| Crystal | Symmetry | Case | Theory | Result |
|---|---|---|---|---|
| Li8N2Te | I4_1md | P_N defect, 1 in 8 | HSE06 | computed widest gap in the density of states around E_F 3.009 eV; computed energy separation between the highest filled and lowest empty states 3.009 eV |
| YRhPO | P4/nmm | - | PBEsol | computed bandgap energy 0.00 eV |